Task: estimate the LDA+SOC result for cadmium replacing titanium (Cd_Ti) in C15 Co2Ti (Fd-3m) (1 in 8).
Answer: density of states within about 0.4 eV of the Fermi energy 1.423 states/eV per atom

Q: What does HSE06 give for a La3N2S(11-20) slab (P-3m1) (9.5 Å film)?
A: The calculated VBM–CBM gap is 0.0 eV.

Task: estimate the r2SCAN result for nickel replacing copper (Ni_Cu) (next to 4 Cu, 2 Ge and 6 Zn) in Zn5Cu6Ge (P2/m) (1 in 12).
Answer: substitution energy E_sub -0.4 eV

Q: What does PET-OMat-S (machine-learned potential) give for neutral antisite molybdenum on the tellurium sublattice (Mo_Te) (site 4 of 7) in Mo3TiSTe7 (Pm) (24-atom cell, from the pure elements) (remark: doubtful: it includes the strain energy of another functional's geometry)?
A: The E_form is 4.0 eV.

Q: What does PBEsol give for erbium replacing calcium (Er_Ca) in orthorhombic CaF2 (1 in 8)?
A: The substitution energy E_sub is 0.9 eV.

Task: estimate the PBEsol+DMFT result for ZnPtRhSc (F-43m).
Answer: highest long-lived on-site d-electron moment in the paramagnetic (PM) phase 0.070 μ_B, max. instantaneous d moment 1.122 μ_B and quasiparticle mass enhancement 1.057

Q: What does HSE06 give for a Ti4N3(1 0 0) slab (I4/mmm) (10.4 Å film)?
A: The calculated VBM–CBM gap is 0.0 eV.

Q: What does PET-MAD-S 1.6 (machine-learned potential) give for an AuBaGe2(0 0 1) slab (Cmcm) (11.2 Å film)?
A: The γ_surf is 0.7 J m-2.

Q: What does r2SCAN give for a Hf2Se3(1 0 0) slab (P2_1/m) (12.7 Å film)?
A: The E_vac − E_F is 4.2 eV.

Q: What does HSE06 give for manganese replacing titanium (Mn_Ti) in TiS2 (I4_1/amd) (1 in 8) (remark: doubtful: the moment doesn't fit the electron count, so bands are partly filled on this k-mesh)?
A: The calculated electronic gap between occupied and empty levels is 0.000 eV, the net spin magnetic moment per cell is 2.5 μ_B and the largest local magnetic moment (spin contribution) is 3.225 μ_B.

Task: estimate the HSE06 result for GaCuPt2 (P4/mmm).
Answer: calculated VBM–CBM gap 0.0 eV

Q: What does PBEsol give for the (010) surface of CdZn4Se2Te3 (Cm) (4.2 Å film)?
A: The conduction band minimum below the vacuum level is 3.3 eV.

Task: estimate the r2SCAN result for indium replacing molybdenum (In_Mo) in MoN (P3m1) (1 in 18).
Answer: substitution energy E_sub 2.3 eV

Q: What does r2SCAN give for the (100) surface of AgSbS (Pnma) (6.2 Å film)?
A: The calculated VBM–CBM gap is 0.6 eV.

Task: estimate the PET-OMat-S (machine-learned potential) result for the (100) surface of HfZrTa2Si2 (I4mm) (3.8 Å film).
Answer: γ_surf 2.3 J m-2

Q: What does LDA give for a neutral gallium monovacancy (V_Ga) (site 2 of 3) in AlGa3N4 (R3m) (32-atom cell) (remark: doubtful: the moment doesn't fit the electron count, so bands are partly filled on this k-mesh)?
A: The net spin magnetic moment per cell is 1.901 μ_B and the largest local magnetic moment (spin contribution) is 0.246 μ_B.

Q: What does LDA give for NiCo2FeSe6 (R3)?
A: The density of states within about 0.4 eV of the Fermi energy is 0.699 states/eV per atom.

Q: What does PBEsol give for Sn10Au4Ni (R-3m)?
A: The K_0 is 79 GPa.

Task: estimate the rVV10 result for neutral interstitial palladium (Pd_i) in Pd4SrSi2 (P4_2/mnm) (28-atom cell, from the pure elements) (remark: doubtful: it includes the strain energy of another functional's geometry).
Answer: E_form 3.1 eV

Q: What does r2SCAN give for the (100) surface of Ca2Ag (I4/mcm) (14.8 Å film)?
A: The density of states within about 0.2 eV of the Fermi energy is 0.785 states/eV per atom.

Task: estimate the r2SCAN result for a GaCdSbSe(11-20) slab (R3m) (19.4 Å film).
Answer: conduction band minimum below the vacuum level 4.1 eV

Q: What does HSE06 give for a MoCrCN(11-20) slab (P3m1) (4.2 Å film)?
A: The density of states within about 0.2 eV of the Fermi energy is 0.400 states/eV per atom.

Task: estimate the HSE06 result for Mg2Cd2SeTe3 (Pm).
Answer: CBM effective mass 0.16 m0

Q: What does PBEsol give for the (100) surface of Ag8In3 (C2/m) (4.5 Å film)?
A: The calculated VBM–CBM gap is 0.0 eV.

Q: What does WC give for the (010) surface of Ga3AlSeTe5 (Cm) (8.3 Å film)?
A: The calculated minimum direct energy gap is 1.361 eV.

Task: estimate the r2SCAN result for a neutral O interstitial in TaMoCN (P-3m1) (32-atom cell).
Answer: max. displacement of host atoms 0.560 Å

Q: What does r2SCAN give for copper replacing magnesium (Cu_Mg) (next to 1 Mg, 3 Ru and 12 Zn) in Zn8RuMg3 (P3m1) (1 in 9)?
A: The substitution energy E_sub is 1.0 eV.

Task: estimate the PET-MAD-S 1.6 (machine-learned potential) result for Y3Al2S6 (C2/m).
Answer: polycrystalline transverse sound velocity 3.431 km s⁻¹ and Debye temperature Θ_D from the average sound velocity 411.9 K

Q: What does HSE06 give for a Ta5Ti2(1 0 0) slab (I4/mmm) (8.2 Å film)?
A: The calculated VBM–CBM gap is 0.0 eV.

Q: What does HSE06 give for Al substituting for Si (site 4 of 7) in Si7C3 (Cm) (1 in 21)?
A: The substitution energy E_sub is -0.3 eV.

Q: What does BEEF-vdW give for Pt2CoRh (R-3m) (remark: doubtful: it includes the strain energy of another functional's geometry)?
A: The ΔH_f is 0.0 eV per atom.

Q: What does r2SCAN give for chlorine replacing oxygen (Cl_O) in LiNO3 (C2/c) (1 in 18)?
A: The substitution energy E_sub is 2.5 eV.